First-principles data

PBEsol run on Si: silicon with 3 Cu added and 1 Si removed, in charge state +1, structure 593d1e finished: energy change from the start = -1.20 eV